DFT results

compound, space group, theory, remark, average electron effective mass [mₑ]
BiSb3In4O12, Pm, HSE06, -, 0.66
InAlK2Te4, I-42m, r2SCAN, -, 0.36
Sr2NF (strontium nitride fluoride), R-3m, MVS, doubtful, 0.40
ZnHg2Cd2Te5, R3m, r2SCAN, doubtful: the gap is so narrow that the bands may be inverted, 0.03
CdZnBe4Se6, P1, OFR2, -, 0.40
Bi2LaNaO6, R3, HSE06, -, 0.45
CaSb2TiO6, R3, PBEsol, doubtful, 2.73
Sn2AcKSe4, I4/mmm, HSE06, -, 0.12
ZnGa2O4, Cmcm, r2SCAN, -, 0.23
Sn3Ge3Se2Te4, Cm, r²SCAN+rVV10, doubtful: the cell's symmetry or starting geometry may have kept it from a lower structure, 0.19
Li2RbKI4, Amm2, PBEsol, -, 0.32
Sc2O2S, P-3m1, r2SCAN, -, 0.80